Simulation summary

Calculations on the (101̄1) facet of magnesium iron germanide MgFe₆Ge₆ (P6/mmm) (t_film = 7.5 Å) with r²SCAN yield a magnetic moment of 1.15 μB per atom.
With GGA-PBEsol, we obtain for NbRuNiAl (I-4m2) an elastic Debye temperature of 393.0 K.